Calculated properties

thermal ALD of Ir on Ir(111) from IrH(PF3)4, then HI, then H2, doses: 10 Pa for 2 s then 100 Pa for 10 s then 100 Pa for 10 s, with 5 s purges by a mean-field microkinetic model on optB88-vdW//rev-vdW-DF2 (worse than guessing on published processes) (remark: this model missed its lab check; no growth of Ir; that may be false, as this functional puts deposition too far uphill) -> net Ir gain per ALD cycle at a substrate temperature of 300 °C 0.062 atoms/nm²